compound  symmetry  case  method  result  observed
monoclinic CsFe2OCl5  C2/m, No. 12  -  r2SCAN+U+rVV10  density 2.71 g/cm³; energy above competing phases 64 meV/atom  -
LaPt2Tl  Pmma  -  DFT-r2SCAN  volume 23 Å³/atom  -
P3O4F5  Cmc21  -  r2SCAN+D4  density 2.15 g/cm³; energy above competing phases 46 meV/atom  -
CoGe2  Cmce  -  DFT-r2SCAN  centre of the filled Co d states -1.82 eV  -
cubic intermetallic LiYb2Pb  Fm-3m, No. 225  -  DFT-r2SCAN  formation energy -0.4 eV/atom  -
hexagonal intermetallic YAuCd  P-62m, No. 189  -  DFT-r2SCAN  density 9.77 g/cm³; energy above competing phases -43 meV/atom; cohesive energy 3.61 eV/atom; states at Fermi level 0.71 per eV per atom  -
rhombohedral intermetallic CaUIr2  R-3m, No. 166  -  DFT-PBE  density 12.36 g/cm³; energy above competing phases 103 meV/atom; cohesive energy 6.10 eV/atom; states at Fermi level 1.39 per eV per atom  -
triclinic manganese chromium oxide Mn3Cr2O8  P1, No. 1  -  DFT-r2SCAN  formation energy -2.2 eV/atom  -
tetragonal lanthanum copper bismuth antimonide LaCuBiSb  P4/nmm, No. 129  -  DFT-r2SCAN  density 8.50 g/cm³; energy above competing phases -4 meV/atom; cohesive energy 3.93 eV/atom; states at Fermi level 0.33 per eV per atom  -
cubic Ar2LaInF6  Fm-3m, No. 225  -  DFT-HSE06  calculated least direct gap 8.55 eV; density 4.19 g/cm³; energy above competing phases 89 meV/atom  -
tetragonal intermetallic GdIr2Be2  I4/mmm, No. 139  -  DFT-r2SCAN  density 12.30 g/cm³; energy above competing phases 43 meV/atom; cohesive energy 5.76 eV/atom; states at Fermi level 0.33 per eV per atom  -
BaGeTeO6  P312  -  AFQMC on cohesion (against r2SCAN)  correction by AFQMC to the cohesive energy -0.02 eV per atom  -
orthorhombic nickel zirconium chloride NiZrCl6  Pnn2, No. 34  -  r2SCAN+U  volume 24 Å³/atom  -
tetragonal titanium vanadium carbide TiVC2  I41/amd, No. 141  compare: mixture  DFT-PBE  volume in PBE 9.53 Å³ per atom; formation energy in PBE -0.633 eV per atom  -
monoclinic Cs2PbBrF6  C2/m, No. 12  -  r2SCAN+rVV10  formation energy -2.4 eV/atom  -
monoclinic SrOsO2N  P2/m, No. 10  -  DFT-r2SCAN  volume 12 Å³/atom  -
rhombohedral strontium nickel iridium oxide Sr3NiIrO6  R-3c, No. 167  -  DFT-r2SCAN  formation energy -2.2 eV/atom  -
cubic intermetallic La2CoAl6  Fm-3m, No. 225  -  DFT-PBE  density 4.61 g/cm³; energy above competing phases 53 meV/atom; cohesive energy 4.24 eV/atom; states at Fermi level 0.43 per eV per atom  -
orthorhombic cobalt fluoride CoF3  Cmmm, No. 65  double counting: following, kelvin: 600  PBEsol+DMFT at 600 K, paramagnetic  paramagnet's gap by DMFT 3.9 eV; paramagnet's largest lasting local moment along one axis by DMFT 3.8 μB; largest instantaneous local moment along one axis by DMFT 3.82 μB  -
tetragonal LiSrAsO4  I-4, No. 82  -  DFT-r2SCAN  magnetic moment 0.0 μB/atom  -
hexagonal ThOF2  P63/mmc, No. 194  -  DFT-r2SCAN  formation energy -4.3 eV/atom  ThOF2 (phase not stated): formation enthalpy = -1665.2 kJ/mol (298 K)
orthorhombic perovskite NaOsO3  -  -  DFT-PBE  volume 11 Å³/atom  -
C14 Laves phase ScTc2  -  -  DFT-r2SCAN  magnetic moment 0.0 μB/atom  -
tetragonal intermetallic Th2CoAuPb2  I-42d, No. 122  -  DFT-r2SCAN  volume 26 Å³/atom  -